DFT results

With PBEsol, we obtain for MoTi3C2Si2 (Pmm2) a DOS near E_F (about ±0.2 eV) of 0.528 states/eV per atom.
Calculations on Pt8B3C (P422) (on the lattice of Fe8B3C) with PBEsol yield a DOS near E_F (about ±0.4 eV) of 0.347 states/eV per atom.
With r2SCAN, we obtain for ordered Ca2LaAl0.5In0.5O (I4/mmm) a theoretical density of 4.244 g cm⁻³, an average nearest-neighbour interatomic distance of 2.651 Å, a lattice parameter a of 6.868 Å, a unit-cell edge length c of 10.15 Å, an average distance between Al and its 12 nearest neighbours of 3.486 Å and an average distance between In and its 12 nearest neighbours of 3.486 Å.
With r2SCAN, we obtain for Na2YBiO4 (P2/m) (at 7.5 GPa) a low-frequency dielectric constant of 32.3.